First-principles data

With vdW-DF2, we obtain for the (10-10) surface of hexagonal Mg-Zn-Al compound Mg3ZnAl3 (space group P63/m) (film thickness 13.7 Å) a calculated band gap of 0.00 eV.